Simulation summary

1. TaNbSn in I4mm, (100) face, 8.8 Å film: DFT-LDA E_vac − EF 4.19 eV
2. cubic antiperovskite Sr3NBi, As_N center, 1 in 7: SevenNet-0 (machine-learned potential) energy of substitution -0.23 eV